Task: estimate the BLYP result for a V_Al (q = 0) center in Pd3Au2Al (space group C2/m) (36-atom supercell, elemental reference states) (remark: doubtful: it includes the strain energy of another functional's geometry).
Answer: ΔE_f 2.3 eV

Task: estimate the HSE06 result for a V_Zr (q = 0) center (site 1 of 2) in ordered Zr0.5Ti0.5N (space group P-3m1) (48-atom supercell, elemental reference states) (remark: doubtful: it includes the strain energy of another functional's geometry).
Answer: ΔE_f 2.9 eV

Q: What does r²SCAN give for a Si_Ti (q = 0) center (site 2 of 4) in Ti4RuNi3Si4 (space group Pm) (24-atom supercell, elemental reference states)?
A: The ΔE_f is 2.6 eV.

Q: What does r²SCAN+SOC give for a neutral Se vacancy (site 2 of 3) in La8P3Se5 (space group R-3m) (32-atom cell, from the pure elements) (remark: doubtful: it includes the strain energy of another functional's geometry)?
A: The ΔE_f is 5.2 eV.

Q: What does AM05 give for a neutral Sc vacancy (site 2 of 2) in YSc3Al2N6 (space group P2/m) (24-atom cell, from the pure elements) (remark: doubtful: it includes the strain energy of another functional's geometry)?
A: The ΔE_f is 8.1 eV.

Task: estimate the HSE06 result for a neutral Ti vacancy in Ti2TaNbC4 (space group Pmmm) (32-atom cell, from the pure elements) (remark: doubtful: it includes the strain energy of another functional's geometry).
Answer: ΔE_f 7.0 eV

Q: What does HSE06 give for a V_N (q = 0) center in Hf3N (space group P6_322) (hafnium-rich, 24 atoms/cell) (remark: doubtful: it includes the strain energy of another functional's geometry)?
A: The ΔE_f is 0.1 eV.

Task: estimate the SevenNet-l3i5+D3(BJ) (machine-learned potential) result for a V_F (q = 0) center in LiF2H (space group P6_3/mmc) (32-atom supercell, elemental reference states).
Answer: ΔE_f 6.3 eV

Task: estimate the MS1 result for a W_Te (q = 0) center (site 1 of 3) in NbW3S5Te3 (space group P3m1) (36-atom supercell, elemental reference states) (remark: doubtful: it includes the strain energy of another functional's geometry).
Answer: ΔE_f 4.3 eV

Task: estimate the LDA+SOC result for a V_Ir (q = 0) center in HfIr2Zn (space group Fm-3m) (32-atom supercell, elemental reference states) (remark: doubtful: it includes the strain energy of another functional's geometry).
Answer: ΔE_f 1.9 eV

Task: estimate the r²SCAN result for a N_i (q = 0) center in ScHf4In5 (space group P4/mmm) (40-atom supercell, elemental reference states) (remark: doubtful).
Answer: ΔE_f -1.1 eV

Q: What does SevenNet-0 (machine-learned potential) give for a F_i (q = 0) center in Sn2GeS2Se4 (space group P3m1) (36-atom supercell, elemental reference states) (remark: doubtful: it includes the strain energy of another functional's geometry)?
A: The ΔE_f is -1.7 eV.